Within B3LYP-D4/C-PCM with 12 explicit outer waters, the [AlF5(H2O)]²⁻ dianion in the aqueous phase (octahedral, singlet) is found to have a d_avg(Al–F) of 1.822 Å, an average Al–OH₂ bond length of 2.009 Å, a no. of H-bonds donated to outer H₂O of 2 and a number of solute–outer water hydrogen bonds with the solute as acceptor of 8.

Within B3LYP-D4/C-PCM with 12 explicit outer waters, [AlF2(H2O)4]⁺(aq) (octahedral, singlet) is found to have a d_avg(Al–F) of 1.791 Å, an average Al–OH₂ bond length of 1.933 Å, a no. of H-bonds donated to outer H₂O of 7 and a number of solute–outer water hydrogen bonds with the solute as acceptor of 4.